DFT results

When Ru5B2 (P63/mmc) is calculated with r²SCAN, the volume is 12 Å³ per atom. When HfTiMn3Al (R3m) is calculated with r²SCAN, the density is 7.47 g/cm³, the energy above competing phases is 49 meV/atom, the cohesive energy is 4.29 eV/atom and the states at Fermi level is 0.88 per eV per atom. We ran r²SCAN on Ag2HfSiO5 (I4/mmm) and found that its net moment is 0.0 μB per atom. When Si3BC3S (P-3m1) is calculated with diffusion Monte Carlo on cohesion (with LDA's fixed nodes, against r2SCAN+rVV10), the correction by diffusion Monte Carlo to the cohesive energy is -0.11 eV per atom. We ran r2SCAN+rVV10 on Ge5C2F2 (P-1) and found that its calculated band gap is 0.0 eV. When BeBa6Li6B47 (P4mm) is calculated with r²SCAN, the calculated band gap is 0.0 eV. When ZrW2O7 (Pc) is calculated with r2SCAN+rVV10, the density is 8.24 g/cm³, the energy above competing phases is 50 meV/atom, the cohesive energy is 6.95 eV/atom and the states at Fermi level is 0.12 per eV per atom. When BiNbO4 (phase not stated) is measured, the density is 7.297 g/cm³ (from XRD lattice parameters). When BiNbO4 (P213) is calculated with r²SCAN, the density is 6.37 g/cm³, the energy above competing phases is 106 meV/atom and the cohesive energy is 5.54 eV/atom. When Ru2VO7 (P-1) is calculated with r2SCAN+rVV10, the density is 5.85 g/cm³, the energy above competing phases is 37 meV/atom, the cohesive energy is 5.41 eV/atom and the states at Fermi level is 0.17 per eV per atom. We ran r²SCAN on NiLa3 (Cmcm) and found that its volume is 31 Å³ per atom. We ran GGA-PBEsol on Ti15MnC8 (R3m) and found that its shear modulus is 71 GPa and its Young's modulus is 183 GPa. We ran r²SCAN on the (0001) surface of BaBi2O6 (P-31m) and found that its ionization potential is 5.2 eV. We ran r²SCAN on the (01-18) surface of Sc3AlN4 (R-3m) and found that its ionization potential is 3.9 eV. We ran r²SCAN on Al3FeMn5B6 (Amm2) and found that its largest atomic moment is 2.30 μB, its magnetisation is 0.00 T, its size of the spin polarisation at Fermi level is 0.00 % and its lead of parallel spins over the best other order is -111 meV per magnetic atom. When Mo3LaSr3O12 (P-1) is calculated with HSE, the density is 5.99 g/cm³ and the energy above competing phases is 58 meV/atom. When the (041) surface of WMo2B2 (Cmmm) is calculated with r²SCAN, the work function is 4.8 eV. We ran r2SCAN+U on CoNiO2 (Pnnm) and found that its density is 6.55 g/cm³. We ran r²SCAN on Nb6Si4H (Pm) and found that its net moment is 0.0 μB per atom. As measured, Fe0.6Ni0.4 (alloy, Fm-3m) has an ordered moment of 2.44 μB (polycrystal, for Fe, 298 K, disordered, neutron scattering). As measured, Fe0.6Ni0.4 (alloy, L1_0, P4/mmm) has a saturation magnetisation of 1.847 T (film, partially ordered, alternate monolayer deposition). We ran GGA-PBEsol on Ni2Fe3 (C2/m) and found that its largest atomic moment is 2.52 μB, its magnetisation is 1.89 T, its size of the spin polarisation at Fermi level is 60 % and its lead of parallel spins over the best other order is 9 meV per magnetic atom. We ran r²SCAN on Cu5C2S (P1) and found that its energy of formation is 0.0 eV per atom. We ran r2SCAN+rVV10 on Ti2CO2 (P21/m) and found that its net moment is 0.0 μB per atom. We ran r²SCAN on the (100) surface of Cu2Mn3Se4 (P-43m) and found that its surface energy is 0.4 J/m². As measured, MnO (Fm-3m) has an ordered moment of 4.79 μB (for Mn). We ran r2SCAN+U on NiAs-type manganese monoxide and found that its largest atomic moment is 4.23 μB, its magnetisation is 0.00 T and its lead of parallel spins over the best other order is -129.5 meV per magnetic atom. When B8O3S6 (C2) is calculated with r2SCAN+rVV10, the density is 2.27 g/cm³, the energy above competing phases is 28 meV/atom and the cohesive energy is 5.63 eV/atom. We ran the RPA on formation and cohesion (on r2SCAN's orbitals) on CaLiP (P-62m) and found that its formation energy by the RPA is -1.16 eV per atom and its cohesive energy by the RPA is 3.27 eV per atom. We ran r2SCAN+rVV10 on VNb2S4 (Pbcn) and found that its shear modulus is 81 GPa and its Young's modulus is 194 GPa. We ran r2SCAN+U+rVV10 on Mo2SnO6 (P42/mnm) and found that its density is 6.42 g/cm³ and its energy above competing phases is 26 meV/atom. When BaMgAsF (P4/nmm) is calculated with r2SCAN+rVV10, the bulk modulus is 51 GPa. We ran r²SCAN on Mg2MnAl3 (Ama2) and found that its shear modulus is 51 GPa and its Young's modulus is 122 GPa. When IrLi4O4 (I4/m) is calculated with r2SCANh, the largest atomic moment is 1.30 μB, the magnetisation is 0.00 T and the lead of parallel spins over the best other order is -6 meV per magnetic atom. When Pd3B7O13Br (R3) is calculated with r²SCAN, the volume is 10 Å³ per atom. We ran r2SCAN+rVV10 on Bi3Sn2Cu (P3) and found that its energy of formation is 0.0 eV per atom.